Computed values

Q: What does r²SCAN+SOC give for Ti4VMo (Amm2) (remark: doubtful: it includes the strain energy of another functional's geometry)?
A: The energy relative to the composition-weighted average of V5Mo and Ti5Mo in their Cmmm forms is 70.44 meV/atom.